Calculated properties

We ran SevenNet-0 (machine-learned potential) on C8H9NS in P-1 (remark: doubtful: it includes the strain energy of another functional's geometry) and found that its enthalpy of formation is -0.14 eV per atom.